{"formula": "magnesium-doped GaN with a dopant concentration of 10^15.3 cm⁻³, annealed at 950 °C after growth at 1050 °C, an anion share of 1 and a hydrogen partial pressure of 10^0 bar", "xc": "HSE (33% exact exchange)", "remark": "hydrogen from H2 or its compound with the anion, whichever gives it the lower chemical potential", "acceptor ionization energy EA [eV]": 0.461}